Calculated properties

ordered Cd0.25Zn0.75Te in P-43m, electrons by PBEsol on HSE06 bands+SOC → drift mobility μ_d at T = 300 K 1200 cm² V⁻¹ s⁻¹, μ_w (300 K) 50 cm² V⁻¹ s⁻¹, diffusivity D (T = 300 K) 31 cm²/s, transport relaxation time τ at 300 K 89 fs, acoustic-phonon resistivity share ρ_ac/ρ to the nearest 5% 5, m*_cond(300 K) 0.13 m0
rhombohedral NdAl3(BO3)4 by DFT-r2SCAN → root-mean-square displacement of neodymium along the c axis at 298 K 0.072 Å, rms vibrational amplitude of neodymium in a direction perpendicular to c at 298 K 0.070 Å, root-mean-square displacement of aluminum along the c axis at 298 K 0.062 Å, rms vibrational amplitude of aluminum in a direction perpendicular to c at 298 K 0.058 Å, root-mean-square displacement of boron along the c axis at 298 K 0.071 Å, rms vibrational amplitude of boron in a direction perpendicular to c at 298 K 0.060 Å